DFT results

We ran MS1 on SrYAgSSe₂ (space group No. 63) and found that its average electron effective mass is 0.64 m_0.
When ordered Rb₀.₅K₀.₅N₃ (space group No. 97) is calculated with v2-sregTM, the average electron effective mass is 1.13 m_0.